Simulation summary

ωB97M-V/SMD//B3LYP-D4 run on third transition state in the aqueous cleavage of the Si-N bond of Si(OH)2-NH in the ring Si(OH)2NH(SiH2NH)3 (a cluster model of silicon nitride) by F⁻, 3 further explicit waters, etchant at 1 mol/L, associative path; at this point: Si-N breaks and H transfer finished: Si-N Wiberg bond order (bond to the leaving group) = 0.34, intrinsic atomic orbital charge on the central Si = 1.83 e, intrinsic atomic orbital charge on the leaving N = -0.96 e
ωB97M-V/SMD//B3LYP-D4 run on first intermediate in the aqueous cleavage of the Si-N bond of Si(NH2)3-NH2 (a cluster model of silicon nitride) by F⁻, 3 further explicit waters, etchant at 1 mol/L, associative path; at this point: adduct finished: Si-N Wiberg bond order (bond to the leaving group) = 0.59, intrinsic atomic orbital charge on the central Si = 1.75 e, intrinsic atomic orbital charge on the leaving N = -1.01 e, Si-F Wiberg bond order (new bond) = 0.41
ωB97M-V/SMD//B3LYP-D4 run on third transition state in the aqueous cleavage of the Si-N bond of Si(NH2)2-NH in the ring Si(NH2)2NH(SiH2NH)3 (a cluster model of silicon nitride) by HF, 3 further explicit waters, etchant at 1 mol/L, associative path; at this point: H transfer finished: Si-N Wiberg bond order (bond to the leaving group) = 0.50, intrinsic atomic orbital charge on the central Si = 1.75 e, intrinsic atomic orbital charge on the leaving N = -0.96 e
ωB97M-V/SMD//B3LYP-D4 run on the first transition state in the aqueous cleavage of the Si-N bond of Si(NHSiH3)2(OH)-NHSiH3 (a cluster model of silicon nitride) by H2SO4, 3 further explicit waters, etchant at 1 mol/L, its parts already together, associative path; at this point: Si-O forms finished: Si-N Wiberg bond order (bond to the leaving group) = 0.80, intrinsic atomic orbital charge on the central Si = 1.76 e, intrinsic atomic orbital charge on the leaving N = -1.18 e, Si-O Wiberg bond order (forming bond) = 0.20